First-principles data

Within PET-OMat-S (machine-learned potential), a neutral Ta-on-Pt antisite (site 4 of 4) in Ta2Pt9In (P4/mmm) (24-atom cell, from the pure elements) is found to have an E_f of 0.64 eV.

Within PET-OMAD-S (machine-learned potential), ZrTi₃Pt₄Pd₈ (I4/mmm) is found to have a compression modulus of 201 GPa.

The neutral H interstitial (Hᵢ) in PtZn₃ (Pm3̄m) (Pt-rich environment, 32 atoms per supercell) was studied in MACE-MPA-0 (machine-learned potential), where its E_f equals 0.65 eV.

Within r²SCAN+D3(BJ), the (101̄0) surface plane of Sc₃AgAl₃Ge₂ (P6̄2m) (17.5 Å slab) is found to have a surface energy of 1.44 J/m2.

A neutral La vacancy in La2GaAl7 (P-4m2) (30-atom cell) was studied in DFT-r2SCAN, where its average outward relaxation of the first-neighbor shell around the defect equals -0.015 Å and its largest displacement of a host atom equals 0.066 Å.

Within PET-MAD-S 1.6 (machine-learned potential), Sr2Ir (Fm-3m) is found to have a formation energy per atom of -0.12 eV/atom.

The (10-10) surface of HfOsAs (P-62m) (22.5 Å film) was studied in MS-B86bl, where its DOS near EF (about ±0.2 eV) equals 0.529 states/eV per atom.

Within DFT-r2SCAN, the (100) surface plane of Pb₃Sn₂SeTe₄ (Imm2) (8.9 Å slab) is found to have an average nearest-neighbor distance ⟨dNN⟩ of 2.945 Å, a vertical distance between the film's topmost and bottommost nuclei of 6.933 Å and a shortest interatomic distance of 2.728 Å.

A neutral In-site vacancy (VIn) in Heusler ZrAu₂In (pure-element reservoirs, 32-atom supercell) was studied in DFT-PBEsol, where its E_f equals 0.87 eV.

Within r²SCAN+SOC, the (112̄0) surface plane of PtB (platinum monoboride) (P3̄m1) (6.1 Å slab) is found to have a DOS near EF (about ±0.2 eV) of 0.261 states/eV per atom.

Within DFT-r2SCAN, the (101) surface plane of rutile vanadium(IV) oxide (P4₂/mnm) (11.9 Å slab) is found to have a WF of 5.17 eV. As measured, VO2 (P21/c) has a work function of 4.81 eV.

Zn substituting for Ga in Ga2Ti2O7 (P21/c) (1 in 8) was studied in DFT-HSE06, where its a equals 5.197 Å, its b equals 9.830 Å, its unit-cell parameter c equals 5.467 Å, its mean dopant-site bond length (CN = 5) equals 2.051 Å and its relative change in volume per atom equals -1.003 %.

Within rSCAN, Cd₆S₂Se₃Te (P31m) is found to have a harmonic mean of the directional hole effective masses of 0.283 m₀.

Li₂YO₆I (R3̄) was studied in DFT-PBEsol, where its C33 equals 183.5 GPa, its C44 equals 76.20 GPa, its νH equals 0.255, its aggregate compressional wave velocity VP equals 6.481 km/s, its isotropic aggregate VS equals 3.716 km/s and its Debye temperature derived from elastic moduli equals 543.7 K.

Within r²SCAN+SOC, the (101) surface plane of YCu₄Al₂ (I4/mmm) (11.9 Å slab) is found to have a DOS near EF (about ±0.2 eV) of 0.317 states/eV per atom.

The (100) surface plane of CaGa₂Al₂ (P4/nmm) (4.3 Å slab) was studied in r²SCAN+rVV10 (remark: doubtful: it includes the strain energy of another functional's geometry), where its surface energy equals 1.00 J/m2.

Mg5S4Te (I4/m) was studied in DFT-PBEsol, where its harmonic mean of the directional hole effective masses equals 0.845 m₀.

Ba2Cu3AgO4 (C2/m) was studied in DFT-PBEsol, where its formation energy per atom equals -1.32 eV/atom.

double perovskite strontium aluminum tantalate (Fm3̄m) was studied in AM05, where its theoretical widest gap in the density of states around EF equals 3.597 eV and its theoretical gap between the highest occupied and lowest unoccupied levels equals 3.597 eV.

Zr incorporated on the Hf sublattice (ZrHf) in Heusler HfNi₂Al (1 in every 8 substituted) was studied in DFT-r2SCAN, where its energy of substitution equals 0.10 eV.

The (001) surface of Au3Ag2Sn2 (C2/m) (12.7 Å film) was studied in DFT-HSE06 (remark: doubtful: it includes the strain energy of another functional's geometry), where its surface energy equals 0.73 J/m2.

Within DFT-PBEsol, the (101) surface of CeSbTe (P4/nmm) (7.8 Å film) is found to have a DOS near EF (about ±0.2 eV) of 3.085 states/eV per atom, a spin polarization around the Fermi energy of 93.48 % and a largest atomic spin magnetic moment of 0.822 μ_B.

Within MACE-MPA-0 (machine-learned potential), the (112̄0) surface plane of Ir₂CoAl (P3m1) (5.4 Å slab) is found to have a surface energy of 2.19 J/m2.

HfZr3V4C6N2 (Pm) was studied in DFT-r2SCAN, where its mass density equals 7.345 g/cc, its average nearest-neighbor distance ⟨dNN⟩ equals 2.159 Å, its a equals 5.455 Å, its b equals 3.150 Å, its unit-cell parameter c equals 10.11 Å and its lattice angle β of the conventional cell equals 100.3 deg.

La₄PoTe₃ (Pm3̄m) was studied in DFT-PBEsol, where its cell volume per atom equals 33.2 Å³ per atom.

The (001) surface plane of filled β-Mn-type Mo₃Pd₂N (5.1 Å slab) was studied in DFT-r2SCAN, where its average nearest-neighbor distance ⟨dNN⟩ equals 2.204 Å, its vertical distance between the film's topmost and bottommost nuclei equals 4.195 Å and its shortest interatomic distance equals 1.917 Å.

The (100) surface plane of Na₂TlPS₄ (I4̄2m) (3.5 Å slab) was studied in DFT (LDA), where its theoretical energy gap equals 1.63 eV.

Within MACE-MPA-0 (machine-learned potential), Ir incorporated on the Rh sublattice (IrRh) (site 1 of 2) in Rh₂CoAl₄ (P4/mmm) (1 in every 8 substituted) is found to have an energy of substitution of 0.03 eV.

The (100) surface plane of TaVWSi₆ (Fmm2) (9.1 Å slab) was studied in DFT-HSE06, where its DOS near EF (about ±0.2 eV) equals 0.343 states/eV per atom.

Re incorporated on the Mn sublattice (ReMn) in MnAu₂Al (P4/mmm) (1 in every 8 substituted) was studied in DFT-r2SCAN (remark: not the ground state; doubtful), where its energy of substitution equals 2.49 eV.

A sheet of Zr₄S₅SeTe₂ (Pm) (2 ML) was studied in r²SCAN+D3(BJ), where its cleavage energy Ecl equals 0.32 J/m2.

The (100) surface plane of Ti₂NbAl₅ (I4/mmm) (3.9 Å slab) was studied in PET-OMat-S (machine-learned potential), where its surface energy equals 1.62 J/m2.